Computed values

HSE06 hybrid DFT predicts that an interstitial Ti atom in rhombohedral MoS2 has a r_min(Ti–S), charge state q = +2 of 2.43 Å, a r_min(Ti–S), charge state q = +1 of 2.42 Å and a r_min(Ti–S), charge state q = 0 of 2.42 Å.